Calculated properties

- Al6 Fe4 Ir1 Ru1 (I4/mmm, No. 139): PBEsol+DMFT largest persistent d-electron local moment in the paramagnet 0.695 Bohr magnetons, maximum equal-time d-shell moment 1.775 Bohr magnetons, effective mass enhancement 1.772